Computed values

According to r2SCAN+D3(BJ), a sheet of Pt3PdSe8 (No. 166) (1-layer slab) has an ionization potential of 5.87 eV.

According to DFT (PBEsol), the (010) surface of Pb2HgS2I2 (C2/m) (6.6 Å film) has an ionization potential of 5.43 eV.

According to DFT (PBEsol), the (10-10) face of RbBS2 (No. 167) (slab thickness = 7.6 Å) has an ionization potential of 4.71 eV.

According to hybrid DFT (HSE06), a (10-10) film of beryllium nitride (approx. thickness 7 Å, Mg instead of the outermost Be) has an ionization potential of 3.72 eV.

According to DFT (PBEsol), the (100) face of Zn6S5Se (No. 5) (slab thickness = 5.7 Å) has an ionization potential of 5.85 eV.

According to TM, the (100) face of Na4InBr5 (No. 87) (slab thickness = 19.2 Å) has an ionization potential of 4.32 eV.

At the r2SCAN+D3(BJ)-ATM level, the (100) face of CsTlCu2Cl4 (No. 23) (slab thickness = 18.4 Å) shows an ionization potential of 5.35 eV.

According to DFT (PBEsol), the (11-20) surface of Ga3PSb2 (P3m1) (4.2 Å film) has an ionization potential of 5.07 eV.

According to DFT (PBEsol), the (010) face of MnSbSe2Br (No. 62) (slab thickness = 7.9 Å) (remark: not the ground state) has an ionization potential of 4.97 eV.

At the hybrid DFT (HSE06) level, the (100) face of Cs4PtO4 (No. 87) (slab thickness = 8.5 Å) (remark: doubtful: this k-mesh is coarse for a metal) shows an ionization potential of 2.71 eV.

At the HSE06@PBE level, a sheet of CdCl2-type cadmium bromide (1-layer slab) shows an ionization potential of 7.99 eV.

According to DFT (r2SCAN), the (100) face of Ga3PAs2 (No. 5) (slab thickness = 17.8 Å) has an ionization potential of 5.24 eV.

According to optB88-vdW, the (11-20) face of TlCdCrCl6 (No. 149) (slab thickness = 6.5 Å) has an ionization potential of 6.62 eV.

At the DFT (LDA) level, the (110) face of BaSrMgAs2 (No. 36) (slab thickness = 13.1 Å) shows an ionization potential of 3.09 eV.

According to DFT (PBEsol), the (110) face of ordered Mg0.2Cd0.8O (No. 139) (slab thickness = 4.6 Å) has an ionization potential of 4.76 eV.

According to r2SCAN+rVV10+SOC, a sheet of Ca2PbBr6 (No. 12) (1-layer slab) has an ionization potential of 7.30 eV.